a free-standing (001) film of 6 cation layers cut from tetragonal (P42/nmc) HfO2, indexed on a 3.6 × 3.6 × 5.2 Å cell, with 2 H2O taken up on each face per 25 Å² cell by one-shot HSE06 on r2SCAN+rVV10 orbitals and geometries (remark: not checked against measurements) -> relative energy of the parent bulk polymorph, referenced to bulk monoclinic P21/c 155.5 meV per cation
amorphous Ga2O3, Ga atom (neighbours O at 1.92, 1.93, 1.94, 1.96 and 2.01 Å; nearest metal Ga at 2.92 Å; 5.17 Å from the defect) at an O vacancy (charge +1; the missing O was bonded to 3 Ga; nearest metals Ga at 1.9 Å, Ga at 2.4 Å, Ga at 3.0 Å, Ga at 3.2 Å and Ga at 3.7 Å) by DFT (r2SCAN) (remark: not checked against measurements; a learned potential made the glass; this method's Ga and In couplings were 30 to 70% too small in two measured radicals; the isotropic part lacks core polarization; this form is never the stable one in HSE06) -> isotropic average Tr(A)/3 of the ⁶⁹Ga hyperfine tensor 88.2 MHz, smallest-magnitude principal value of the ⁶⁹Ga hyperfine tensor 85.4 MHz, ⁶⁹Ga hyperfine coupling Ayy (intermediate-magnitude principal value) 86.0 MHz, principal value of A(⁶⁹Ga) with the largest magnitude 93.4 MHz
Cu (Fm-3m), pair of substitutional ruthenium (replacing copper) and interstitial nitrogen atoms, 108 atoms in the defect-free supercell by DFT (r2SCAN) (remark: not checked against measurements) -> maximum binding energy among the configurations examined (attraction positive) 0.615 eV
a-Si3N4 with 4.3 NH2/nm² and 4.3 NH/nm², reaction [C2H3O2]* + Ru(tmm)(CO)3 → [C2H3O2]Ru(tmm)(CO)2* + CO (Ru(tmm)(CO)3 = tricarbonyl(trimethylenemethane)ruthenium) at a full inhibitor layer of acetic acid (bound by AcOH + NH2* → C2H3O2* + NH3; 4.3 per nm²), supercell area of 1.16 nm² by r2SCAN+rVV10 (remark: not checked against measurements; its edge-sharing tetrahedra may be unusually reactive; one patch of a glass that a learned potential made; the slab has a lower form) -> reaction energy from the separated reactants to the adsorbed products 0.87 eV, overall energy change of reaction from isolated reactants to isolated products 0.99 eV
ZnGaInO4 (P2/m), interstitial oxygen adjacent to tungsten incorporated on the indium sublattice, Ga and Zn ordered in rows, charge +3, on the In site with 6 O at 2.17 to 2.23 Å and the O site with 1 Ga at 1.94 Å and 3 In at 2.21 to 2.23 Å, atom: In with 7 O at 2.13 to 2.63 Å, 3.4 Å from the defect by DFT (r2SCAN) -> In Bader charge q (ground state) 1.95 e, Δq_Bader(In) relative to the pristine bulk 0.01 e
Si(111), with one H on each top Si atom, Cl atom (in Cl3Hf; bonded to Hf; one of 3 alike) of the adsorbed product of the step Si-H* + HfCl4 → Si-HfCl3* + HCl, coverage 0.87 per nm² by HSE06 ΔSCF on r2SCAN+rVV10 geometries (remark: not checked against measurements; the product may have lower forms) -> Cl 2p3/2 core-level shift with respect to Hf-bound Cl in gaseous HfCl4 -1.60 eV
AlNi (Pm-3m), unsupported 1.07-nm-thick nanosheet with (111) faces, made, 13 atomic planes, Al termination on each side, ordered H adsorption on the top surface at 7.1 atoms nm⁻², [10-1] transport at 300 K by RPBE on rescaled r2SCAN geometries (remark: not checked against measurements) -> ballistic-limit G/W (chemical potential shift Δμ = -0.2 eV) 8.70 G₀/nm, ballistic-limit G/W (chemical potential shift Δμ = -0.1 eV) 9.52 G₀/nm, ballistic-limit G/W (chemical potential shift Δμ = +0.1 eV) 9.75 G₀/nm, ballistic-limit G/W (chemical potential shift Δμ = +0.2 eV) 10.4 G₀/nm
loss of one H atom from adsorbed CH3O to the surface, forming HCHO* and H*, on Si-terminated CoSi2(111) by harmonic transition-state theory on rev-vdW-DF2 (remark: this method missed its lab check on barriers) -> base-10 logarithm of the forward reaction rate constant in s⁻¹ at 200 °C 1.0, base-10 logarithm of the forward reaction rate constant in s⁻¹ at 300 °C 2.9, base-10 logarithm of the forward reaction rate constant in s⁻¹ at 400 °C 4.2, log10 of the site-normalized backward rate constant in s⁻¹ at unit coverages, 300 °C 7.4
splitting of Ir(CH2CHCH2)2* into co-products Ir(CH2CHCH2)* and CH2CHCH2* on the (111) face of iridium by rev-vdW-DF2 (remark: the saddle is mainly another motion than the bond's breaking) -> length of the breaking Ir-C bond in the transition state 2.11 Å, ν‡ (magnitude of the imaginary frequency, fixed slab) 129 cm⁻¹, net Bader charge of the adsorbate at the transition state -0.10 e, ZPE(TS) − ZPE(reactant state) -0.08 eV
cleavage of the In–O bond of [In(OH)3-OSi(OH)3]⁻ (a cluster model for indium silicate) by HF2⁻ in water, plus 3 explicit H2O, etchant conc. 1 M, route beginning with attachment of the incoming group to the metal by ωB97M-V/C-PCM//B3LYP-D4 (remark: this method missed its lab check; continuum solvation is poor at so high a charge; the metal has fewer neighbors than in many solids, so may react far more easily than its film; the metal may hold too few waters; ωB97M-V's barriers on metals are below measured ones; forms with a further bridge, which can be much lower, were left out) -> Δ‡G at 25 °C (greatest increase from the reactants or any preceding local minimum) 23.2 kJ mol⁻¹, common logarithm of the transition-state theory (TST) rate per bond per second in 1 molar etchant at 25 °C 8.7
gas-phase reaction GaMe2(OiPr) + H2O → GaMe2(OH) + iPrOH by transition-state theory on r2SCAN-D4//PBE0-D3(BJ) (remark: not checked against measurements; the saddle lies below the separated products; the reactants first form a complex; the barrier from the reactants' complex may be much higher; at the collision or kT/h limit) -> log10 k_eff (s⁻¹) per molecule at 100 Pa co-reactant pressure and 200 °C 7.0
CH3C(O)CHCCH* → CH3CCHCCH* + O* on Mo(321) by optB88-vdW//rev-vdW-DF2 (remark: not checked against measurements) -> ΔEr (each adsorbed species calculated separately) -1.40 eV
gas-phase dissociative electron attachment e⁻ + Hf(NH2)(NMe2)3 → Hf(NMe2)3 + NH2⁻ by ωB97M-V//ωB97X-D3(BJ) (remark: not checked against measurements) -> thermodynamic threshold energy at 0 K 4.01 eV
surface reaction CH3CHC(a) → CH2CHC(a) + H(a) on the N termination of ε-TaN(10-11) by optB88-vdW//rev-vdW-DF2 (remark: not checked against measurements) -> ΔEr (each adsorbed species calculated separately) -0.70 eV
gaseous SnFCl, name: chlorofluorotin by ωB97M-V//ωB97X-D3(BJ) (remark: not checked against measurements) -> vertical ionization potential 10.63 eV, first adiabatic ionization energy 10.42 eV, VEA 1.14 eV, EA_adiab 1.35 eV, negative-ion vertical detachment energy 1.49 eV
TiSi2 (Fddd), indium in an interstitial position by PBEsol on r2SCAN geometries (remark: not checked against measurements; it pushes an atom of Si off its site) -> In defect formation energy (reference: elemental bulk In) 4.01 eV